Crystal	Space group	Method	Bulk elastic modulus [GPa]
TlCu(SO4)(OH)	P21/m	r²SCAN+U+rVV10	46
BaSiP₂	#122	r²SCAN+rVV10	60
MoGaSi	#43	r2SCAN meta-GGA	189
ternary skutterudite Rh₂Ge₃Se₃	-	r²SCAN+rVV10	115
Ra5Sb4Te3	C2/m	r²SCAN+rVV10	29
CoMnN₂	#122	r2SCAN meta-GGA	170
W6GeSi	Pmma	r2SCAN meta-GGA	277
Ba₂AgP	#225	r²SCAN+rVV10	39